Computed values

formula, symmetry, system, theory, remark, result
Mo3Si (molybdenum silicide), "Pm-3n, no. 223", "C trapped at a vacancy of Mo, C neighbors: 1 Si + 5 Mo, incl. vacancy formation energy, μ(C) = μ(diamond), μ(Mo) = μ(elemental Mo)", RPBE on rescaled r²SCAN geometries, not checked against measurements, solution energy without ZPE correction 3.31 eV
h-BN, -, "boron-site aluminum (Al_B), total magnetization (μB): 0 for q = 0, 1 for q = -1", HISS, one charge is never the lowest (negative U); one vibration describes it poorly; such values missed their lab check, "Huang–Rhys S of the final charge state 0 after a vertical transition at the geometry of charge state -1 71; effective harmonic phonon energy of the q = 0 potential energy curve in the 0/-1 configuration coordinate diagram 28 meV; effective harmonic phonon energy of the q = -1 potential energy curve in the 0/-1 configuration coordinate diagram 27 meV; PL FWHM (0 K, hole capture, initial charge -1) 0.58 eV"
a-InGaO (In:Ga = 1:5), -, "Ga atom (with a share of the trapped electrons; neighbours O at 1.94, 1.98, 2.04 and 2.10 Å; nearest metal Ga at 2.55 Å; 1.72 Å from the defect) at an O vacancy (charge 0; the missing O was bonded to 3 Ga; nearest metals Ga at 1.4 Å, Ga at 1.7 Å, Ga at 2.8 Å, Ga at 3.1 Å and Ga at 3.3 Å)", r²SCAN, a learned potential made the glass; includes a lasting rearrangement of the glass, "gain ΔNs in sphere-integrated s-state occupation, referenced to the same atom in the defect-free system 0.10"
rutile GeO2, "P4_2/mnm, no. 136", "gallium-aluminum pair (Ga_Ge–Al_Ge), most favourable atomic arrangement for each defect charge", HSE, the pair may not be bound; not checked against measurements, ε(-/2-) − Ev 0.85 eV; pressure derivative of the (-1/-2) level position above the valence-band maximum 4 meV/GPa; pressure derivative of the (-1/-2) level depth below the conduction-band minimum 49 meV/GPa
wurtzite Al0.67Sc0.33N(0001) film sandwiched between two Pt(111) electrodes under short-circuit boundary conditions, -, "8 cation planes thick, ordered alloy with zigzag chains of the rarer cation, fcc Pt strained to fit the film, abrupt single-domain model, with Sc in place of all the outermost cations at its top interface, polarized toward the top interface", spin-polarized r²SCAN+rVV10 on geometries relaxed without spin, the same calculation in HSE06 missed its lab check, n-type SBH (polarization away from the interface) 1.96 eV; electron injection barrier at the electrode to which the polarization points 3.07 eV; p-type SBH (polarization away from the interface) 1.45 eV; p-type SBH (polarization into the interface) 0.34 eV
amorphous oxide with a metal composition of In:Ga:Zn = 1:1:4, -, "O atom (bonded to 1 In and 3 Zn; 3.58 Å from the defect) at interstitial H (charge -1; as H on metal; nearest metals Zn at 1.9 Å, In at 1.9 Å, Zn at 2.2 Å, Zn at 2.5 Å and Zn at 3.2 Å)", r²SCAN, "not checked against measurements; a learned potential made the glass; usually not the lowest form at this charge; includes a lasting rearrangement of the glass; without the cell's charged background, about 0.2 eV higher per unit of positive charge; with the core hole its sign may differ", "initial-state contribution to the O 1s binding energy shift from the average over O atoms in the defect-free film -0.25 eV; O 1s BE shift (initial state only, same atom, defective minus pristine) -0.17 eV"
α-cristobalite SiO2(101) with 4.9 single silanols per nm², -, "reaction O-Sb(NMe2)2* + H2O + H2O → O-Sb(NMe2)(OH)* + HNMe2 + H2O (co-reactant's ligand exchange; following O-H* + Sb(NMe2)3 → O-Sb(NMe2)2* + HNMe2; the grafted Sb is bonded to one O of the surface), 1.63 nm² cell", r²SCAN+rVV10, -, lower bound on the TS imaginary frequency 761 cm^-1
first transition state in the aqueous cleavage of the Si-O bond of Si(OSiH3)3-OSiH3 (a cluster model of SiO2) by HF with HCl, -, "3 further explicit waters, etchant at 1 mol/L, its parts already together, associative path; at this point: Si-F forms and 2 H transfers", B3LYP-D4/C-PCM, -, Si–O_LG distance (LG: leaving group) 1.718 Å; magnitude of the imaginary vibrational frequency 182 cm^-1; Si···F distance for the bond being formed 2.118 Å; forming bond–leaving group bond angle 179 °
AlI3 adsorbed on Al/Rh-terminated RhAl(110) precovered with 15.8 Rh per nm², -, 1.01 nm² cell, rev-vdW-DF2, the surface itself rearranges; a bond is so stretched that an adsorbate may be little more than its pieces; an adsorbed state may be short-lived; it may split as it lands; a ligand has nearly left the adsorbed molecule, net Bader charge of the adsorbate 1.16 e; change in surface work function after adsorption -0.32 eV; highest-frequency harmonic mode of the adsorbate 421 cm^-1
α-Ga2O3 (R-3c) with Si/(Si+Ga) = 3.12% (1.3×10²¹ cm⁻³), -, "regularly spaced neutral dopants, constrained to the pristine r2SCAN cell, no SO coupling", r²SCAN, not checked against measurements, "EF relative to the CB edge (undoped host, equal number of excess electrons, jellium countercharge) 1.284 eV"
"metal-insulator-metal stack (amorphous Al2O3, W(110) electrodes, O excess of 6.2 atoms/nm²)", -, Al atom (bonded to 3 O at 1.73 to 1.78 Å and 1 N at 1.84 Å; bonded to the added N; 3.0 Å into the amorphous Al2O3 from the electrode's outer plane) at N on O's site (1.2 Å outside the electrode's outer plane) in a stack, r²SCAN ΔSCF, "atoms' shifts narrowly missed their lab check; one small model of the interface; the stack has a lower, rebuilt form; the oxide's binding energies are probably too high", "Al 2p BE (vs. EF, calibrated to one measured line) 74.30 eV"
T-phase (P4mm) PbZr0.5Ti0.5O3 (001) layer between two grounded Cu (001) contacts, -, "16 cation planes thick, ending in (Zr,Ti)O2 below and PbO above, ordered alloy, fcc Cu strained to fit the film, single domain", RPBE on r²SCAN+rVV10 geometries, "not checked against measurements; an interface reacted; a band edge may be pinned at the Fermi level; such voltages were far off in lab checks, mostly with the wrong sign", internal bias voltage at zero displacement field (top minus bottom electron barrier height) 0.10 V
β-phase Si3N4 (0001) surface functionalized with NH2 at 6.0 groups/nm² and NH at 6.0 groups/nm², -, "etch step (*N)2TiF2 + HF(g) → (*N)TiF3 + *NH (HF breaking the Ti-N back bond; once the site has reacted with 1 HF; Ti in place of the reacting Si atom; the site also has a dative bond to *NH2), 1.50 nm² surface cell", r²SCAN+rVV10, not checked against measurements, E_ads = E(surface + reactant) − E(surface) − E(reactant) -0.89 eV
planar-constrained hexagonal h-GaN with 4.17% of the cations replaced by Fe, -, "zero stress, one Ga46Fe2N48 special quasirandom structure (SQS)", r²SCAN+rVV10, -, "volume per cation site 22.21 Å3; c/a ratio 1.419; N↑ − N↓ spin moment per cell, starting from parallel spins 10 μ_B"
GaP (gallium phosphide), -, "gallium-site osmium (Os_Ga), charge 0, spin 1/2, about C3v symmetry, nucleus: P with 4 Ga at 2.36 Å, 6.0 Å from the atom with the most spin, mean of 3 alike", DD-PBE0 on HSE06 geometries, the isotropic part lacks core polarization, ³¹P Fermi contact hyperfine constant 62.7 MHz; b(³¹P) (A∥ = a + 2b) 6.26 MHz
the reaction BH3* → BH2* + H* on Mo(110) precovered with 2.3 acac per nm², -, "1.75 nm² cell, acac: acetylacetonate", harmonic transition-state theory on r²SCAN+rVV10//rev-vdW-DF2, "the same calculation in rev-vdW-DF2 missed its lab check on clean surfaces' barriers; the layer has a lower arrangement that the search missed; the barrier may be too high, as the path starts above the reactants' lowest state", decadic logarithm of the forward rate coefficient in s⁻¹ at 200 °C 10.3; decadic logarithm of the forward rate coefficient in s⁻¹ at 300 °C 10.9; decadic logarithm of the forward rate coefficient in s⁻¹ at 400 °C 11.3